Calculated properties

## pair of neutral Xe and Ba atoms in vacuum, lowest electronic state found, spin-unrestricted
scalar-relativistic CCSD(T) results
remark: unlike r2SCAN's
number of spin-up minus spin-down electrons with the atoms 0.9 Å apart: 2